{"compound": "Cu2 Ge1 P1 Sr1", "space_group": "I4mm, No. 107", "system": "lattice fixed to that of SrPd2GeP", "method": "PBEsol", "phonon-induced electrical resistivity parallel to the basal plane at 300 K [micro-ohm cm]": 25.21, "phonon-limited electrical resistivity ρc at 300 K [micro-ohm cm]": 26.75, "total EPC strength λ": 0.450, "electron mean free path (EMFP) at 300 K [nm]": 7.728}